Calculations on interstitial K (K_i) diffusion in anatase titanium dioxide (charge state +1) with r2SCAN yield a migration barrier in all three dimensions of 0.77 eV. Calculations on defect chalcopyrite cadmium gallium selenide(112) surface (top layer 1.5 Se (out of 2 Se), then CdGa2, from the bulk band edges) with HSE06 yield an electron affinity χ of 4.40 eV. Calculations on the (110) surface of TaNiGa (F-43m) (ending in half a plane of TaNiGa over TaNiGa) with r2SCAN yield an E_vac − EF of 4.23 eV. With r2SCAN with HSE06 band edges, we obtain for substitutional Al on the Ga site in gallium arsenide (GaAs) (in the growth that favours it most) a formation energy at the VBM for charge state 0 of 0.03 eV. Calculations on alpha-silver antimony sulfide (C2/c) with r2SCAN yield a nearest-neighbour Ag–S distance of 2.39 Å and a nearest-neighbour Sb–S distance of 2.45 Å. Calculations on Rh5B4(10-11) surface (P6_3/mmc) (top layer Rh, then Rh (out of RhB), B, B, B (out of RhB), Rh, B and Rh) with r2SCAN yield a surface formation energy of 2.60 J/m2. With r2SCAN, we obtain for the (10-10) surface of Nd3NiGaS7 (P63) (ending in half a plane of Ni over 2 S, from the bulk band edges) (remark: 4f levels left out) an electron affinity χ of 4.17 eV. With r2SCAN, we obtain for NaErSe2(10-14) surface (R-3m) (top layer Se, then NaEr, from the bulk band edges) (remark: 4f levels left out) an electron affinity χ of 2.94 eV. With r2SCAN, we obtain for the (102) surface of CaSiP2 (P41212) (ending in 2 Ca (out of Ca3Si) over Si (out of Ca3Si) and P) an E_vac − EF of 4.08 eV. With HSE06, we obtain for the La–P complex (La_Hf–P_Si) in hafnon (hafnium silicate) (remark: La_Hf–P_Si(-4) has rearranged away from the named sites; some electrons of La_Hf–P_Si(-4) may be the host's own; La_Hf–P_Si(-4) may not be converged; some electrons of P_Si(-5) may be the host's own; P_Si(-5) may not be converged) a pair binding energy (Fermi energy at the conduction band edge, positive means attraction) of -1.21 eV. Calculations on LaRh3Si2(11-21) surface (P6/mmm) (top layer LaRh2Si2, then Rh) with r2SCAN yield an E_vac − EF of 4.06 eV. With r2SCAN, we obtain for Sc6In2O(100) surface (Fm-3m) (top layer Sc2In2, then Sc4O) an E_vac − EF of 3.41 eV. Calculations on Al on Zr's site in Hf7ZrO16 (P-1) with r2SCAN with HSE06 band edges yield a 300 K emission peak width (FWHM) for capture of a CBM electron by the 0 charge state of 0.68 eV. With r2SCAN, we obtain for Ca3VN3(110) surface (Cmcm) (top layer Ca, then N and Ca, from the bulk band edges) an electron affinity χ of 1.18 eV. With r2SCAN+rVV10 with HSE06 band edges, we obtain for substitutional Se on the Br site in lead bromide iodide (PbIBr) (Pnma) a transition level (+1/+3) above Ev of 0.62 eV, a transition level (+1/+3) below Ec of 2.64 eV, a transition level (-1/+1) above Ev of 0.86 eV and a transition level (-1/+1) below Ec of 2.40 eV. With r2SCAN, we obtain for the (100) surface of ZrFe4Si2 (Pnnm) (ending in half a plane of Zr over Fe) an outward relaxation of surface Zr atoms relative to the slab center of -0.43 Å. With r2SCAN, we obtain for LaY2Cu2Al7(0001) surface (R-3m) (top layer a half-occupied layer of Al, then Y) an E_vac − EF of 3.17 eV. Calculations on a vanadium vacancy defect in tetragonal scheelite bismuth vanadate with HSE06 yield a transition level (-1/+2) above Ev of 1.43 eV, a transition level (-1/+2) below Ec of 1.86 eV, a transition level (-5/-1) above Ev of 1.57 eV and a transition level (-5/-1) below Ec of 1.71 eV. With r2SCAN, we obtain for Zr2Fe3Ge(10-10) surface (P6_3/mmc) (top layer a half-occupied layer of Ge, then 2 Fe) a surface formation energy of 2.22 J/m2. Calculations on substitutional As on the S site in bismuth disulfide (BiS2) (C2/m) (site 4i at 0.42 0 0.47) with r2SCAN+rVV10 with HSE06 band edges yield a 300 K emission peak width (FWHM) for capture of a CBM electron by the 0 charge state of 0.35 eV. With HSE06, we obtain for the Sn–vacancy complex (Sn_In–Vac_As) in CuAu-type In0.5Ga0.5As (an ordered alloy) a metastable donor level (0/+1) above Ev of 0.39 eV and a metastable donor level (0/+1) below Ec of 0.23 eV. Calculations on the (001) surface of BaCa2Ge3O9 (P-1) (ending in O over 2 O) with r2SCAN yield a surface formation energy of 0.42 J/m2. Calculations on substitutional Cl on the O site in strontium yttrium oxide (SrY2O4) (Cmcm) (site 4c at 0 0.45 0.25, in the growth that favours it most) with r2SCAN with HSE06 band edges yield a formation energy with the Fermi level at midgap of 0.15 eV. With HSE06, we obtain for substitutional N on the Te site in BiSiTe3 (R-3) an acceptor level (-1/0) above Ev of 0.02 eV and an acceptor level (-1/0) below Ec of 1.22 eV.